Calculated properties

Cu2Mo4O13 (space group P-1) | r2SCAN | ΔEf: -1.80 eV/atom
LaHoSiO4Te (space group Pbcm) | r2SCAN | ΔEf: -3.21 eV/atom
MoSi2O7 (space group Cm) | r2SCAN+U | ΔEf: -2.59 eV/atom
CuSc31Se32S16 (space group C2/m) | r2SCANh | ΔEf: -2.02 eV/atom
Zn2NiAl2F14 (space group P-3) | r2SCAN+rVV10 | ΔEf: -2.82 eV/atom
CsSc8Te10 (space group P-3) | r2SCAN | ΔEf: -1.42 eV/atom
Sr3Au2Zn3 (space group Cmcm) | r2SCAN+rVV10 | ΔEf: -0.49 eV/atom
Y10Pt5Sn (space group P4/nbm) | r2SCAN | ΔEf: -1.02 eV/atom
CuSc7O12 (space group R-3) | r2SCAN | ΔEf: -3.40 eV/atom
ScZr2Au2 (space group I4/mmm) | r2SCAN | ΔEf: -0.60 eV/atom
SrCa(O2)2 (space group C2) | r2SCANh | ΔEf: -2.10 eV/atom
Zr15WO9N16 (space group R3) | r2SCAN | ΔEf: -2.30 eV/atom